Computed values

Q: What does HSE06 give for Se-site S (3-fold site) in LaZr4Se8 (R-3m, rhombohedral) (on 1 of 16 sublattice sites)?
A: The substitution energy is -0.30 eV.

Task: estimate the r2SCAN result for the (110) surface of Zr3Pd5 (P4/mmm) (9.7 Å film).
Answer: surface energy 1.54 J/m²

Task: estimate the PBEsol result for PbSn2S2Se (Cmc2_1, orthorhombic).
Answer: mean electron effective mass 0.31 electron masses

Task: estimate the PET-OMat-S (machine-learned potential) result for Mn2Al (I4/mmm, tetragonal).
Answer: formation energy -0.30 eV per atom

Task: estimate the r²SCAN+rVV10 result for La2Hf2O5Se2 (I4/mmm).
Answer: volume 18.4 Å³ per atom

Q: What does r²SCAN+rVV10 give for Sc3RhNi2 (P4/mmm, tetragonal)?
A: The formation energy is -0.67 eV per atom.

Task: estimate the r2SCAN result for a neutral Al antisite on the Ni site (next to 8 Al) in IrNi3CuAl5 (P4mm, tetragonal) (40-site supercell).
Answer: mean outward shift of the defect site's first shell of neighbours 0.104 Å and largest shift of a host atom 0.107 Å

Task: estimate the PET-OMAD-S (machine-learned potential) result for a neutral In vacancy (site 3 of 4) in CaLa2In9 (P4/mmm) (24-atom cell, from the pure elements).
Answer: formation energy 0.86 eV

Task: estimate the HSE06 result for α-magnesium sesquicarbide.
Answer: calculated widest gap near the Fermi level 2.446 eV and calculated gap between filled and empty levels 2.446 eV

Q: What does BEEF-vdW give for a neutral H interstitial in AuAsTe (P-1) (30-atom cell, from the pure elements) (remark: doubtful: it includes the strain energy of another functional's geometry)?
A: The formation energy is 0.76 eV.

Q: What does PET-OMat-S (machine-learned potential) give for RbCdSbBr2Cl4 (C2, monoclinic)?
A: The bulk modulus is 12 GPa.

Task: estimate the r2SCAN result for a neutral O monovacancy (next to 1 Ir) in IrIn2O6 (Pnnm, orthorhombic) (36-site supercell).
Answer: density of states within about 0.4 eV of the Fermi level 0.517 states/eV per atom

Task: estimate the r2SCAN result for Zn4Ga6Al5In (C2/m, monoclinic).
Answer: formation energy 0.12 eV per atom

Task: estimate the DD-r²SCANH result for N substituting for O (site 3 of 4) in Mg3Zn4O7 (C2) (1 in 14) (remark: doubtful).
Answer: calculated widest gap near the Fermi level 3.604 eV

Q: What does PBEsol give for Fe2Pt3Ni (P4/mmm, tetragonal)?
A: The net magnetic moment is 1.19 μB per atom.

Task: estimate the HSEsol result for CoPtNi2(1 1 0) (P4mm, tetragonal) (3.7 Å thick film) (remark: doubtful).
Answer: work function 4.79 eV

Q: What does PBEsol give for the (010) surface of CrCo5 (Amm2) (3.7 Å film) (remark: doubtful)?
A: The work function is 4.51 eV.

Task: estimate the PBEsol result for YLuGe2O7 (C2, monoclinic).
Answer: static dielectric constant 11.2

Q: What does r2SCAN give for the (110) surface of TiVZn4 (P4/mmm) (3.8 Å film)?
A: The spin polarisation near the Fermi level is -36.44 % and the largest spin moment on one atom is 1.169 μB.

Task: estimate the HSE03 result for the (101) surface of Tb2O2Te (I4/mmm) (3.7 Å film).
Answer: largest spin moment on one atom 5.845 μB

Q: What does r²SCAN+SOC give for a neutral Se monovacancy (site 3 of 8) in Cd5Zn3Se8 (P3m1, trigonal) (48-atom supercell, elemental reference states) (remark: doubtful: it includes the strain energy of another functional's geometry)?
A: The formation energy is 3.30 eV.

Q: What does PET-OMat-S (machine-learned potential) give for Pt4NiCo5 (Cmmm, orthorhombic)?
A: The formation energy is -0.08 eV per atom.

Task: estimate the HSE06 result for the (110) surface of Ti2ZnAl (P4/mmm) (9.9 Å film).
Answer: calculated band gap 0.00 eV

Task: estimate the PBEsol result for ZrCu2Zn(1 1 0) (Fm-3m, cubic) (6.5 Å thick film).
Answer: density of states within about 0.2 eV of the Fermi level 0.717 states/eV per atom

Task: estimate the HSE06 result for CsKTe3 (Cmc2_1, orthorhombic).
Answer: mean electron effective mass 0.43 electron masses

Q: What does HSE06 give for Ti-site Pb in Ti3InN (R-3m, rhombohedral) (on 1 of 21 sublattice sites)?
A: The calculated gap between filled and empty levels is 0.000 eV.

Task: estimate the MS2 result for V2Co (I4/mcm, tetragonal).
Answer: density of states within about 0.4 eV of the Fermi level 1.093 states/eV per atom

Task: estimate the TASK result for Lu substituting for Zr in ZrSiO4 (I41/amd) (1 in 8) (remark: doubtful: the moment doesn't fit the electron count, so bands are partly filled on this k-mesh).
Answer: net spin moment of the cell 0.886 μB and largest spin moment on one atom 0.049 μB

Q: What does HSE06 give for SrCu2Se2(10-11) (P-3m1, trigonal) (9.5 Å thick film)?
A: The calculated band gap is 1.87 eV.

Q: What does r2SCAN give for neutral Li at an interstitial site in Ga5PAs2Sb2 (P1, triclinic) (30-atom supercell, elemental reference states) (remark: doubtful)?
A: The formation energy is 0.10 eV.

Q: What does MACE-MPA-0 (machine-learned potential) give for Mg4Pd5Cu(1 0 1) (P4/mmm, tetragonal) (12.3 Å thick film)?
A: The surface energy is 1.48 J/m².

Q: What does HSE06 give for Hf substituting for Ta in TaRh (P4/nmm) (1 in 16) (remark: doubtful: it includes the strain energy of another functional's geometry)?
A: The substitution energy is -0.06 eV.